First-principles data

| Compound | System | Theory | Remark | Fermi-level-independent charge state within the band gap of Ge [e] |
|---|---|---|---|---|
| Ge dangling bond (backed by three Ge) with added F near the interface of nitrided GeO2 on Ge(001) | at a depth of 0.9 Å in the Ge from interface 1 | HISS | one site in one model; shallow levels aren't counted; a lower structure may be missing | 0.00 |